First-principles data

rev-vdW-DF2 on r2SCAN+rVV10 geometries run on single Ir atom on free-standing ML h-BN with an B-rich 5-7 tilt grain boundary (B-B bonds, misorientation 21.8°) (remark: the same calculation in r2SCAN+rVV10 missed its lab check) finished: depth of the deepest binding site below the free-atom energy (positive if bound) = 3.54 eV, energy at the top of the pass-through barrier, relative to the atom far from the sheet = -0.89 eV, energy of the lowest-energy site referenced to the adatom on the pristine sheet = -2.55 eV, energy difference between the penetration transition state and an adatom on the pristine sheet, positive if the transition state is higher = 0.10 eV
B2GP-PLYP-D3(BJ)//ωB97X-D3(BJ) run on gaseous TaCl(NH2), name: amidochlorotantalum (remark: not checked against measurements; a ground state's spin is unsure) finished: ionization energy without geometry relaxation = 7.24 eV, adiabatic ionization energy = 7.07 eV, AEA = 0.90 eV, vertical detachment energy of the anion = 1.17 eV